Computed values

formula  functional  remark  result
Sn(100) on Al2O3(100) (β-gallia structure)  r2SCAN+rVV10  -  equilibrium interface separation d<sub>eq</sub> 3.27 Å
MoO<sub>3</sub>/ZrNCl vdW heterojunction  r2SCAN+rVV10  -  interface spacing 2.845 Å; interface dipole 0.009 eV
Os(0001) on quartz-structured SiO<sub>2</sub>(0001)  r2SCAN+rVV10  -  equilibrium interface separation d<sub>eq</sub> 3.36 Å
Pb(111) on Li2CO3(001) (zabuyelite structure)  r2SCAN+rVV10  -  equilibrium interface separation d<sub>eq</sub> 3.12 Å
Sn(100) on MgAl2O4(001) (spinel structure)  r2SCAN+rVV10  -  equilibrium interface separation d<sub>eq</sub> 3.09 Å
Al(001) on LaOBr(001)  r2SCAN+rVV10  -  equilibrium interface separation d<sub>eq</sub> 3.61 Å
monolayer MoSi2N4 on Bi(01-12)  r2SCAN+rVV10  -  interfacial separation d<sub>int</sub> 3.513 Å
monolayer HfS2 on Sb(01-12)  r2SCAN+rVV10  -  interfacial separation d<sub>int</sub> 3.245 Å; shift of the vacuum level caused by the 2D overlayer 0.924 eV
In(101) on BeO(11−20) (wurtzite structure)  r2SCAN+rVV10  -  equilibrium interface separation d<sub>eq</sub> 3.14 Å
1L SnS supported on Ta(110)  r2SCAN+rVV10  the sheet didn't stay whole  interfacial separation d<sub>int</sub> 1.734 Å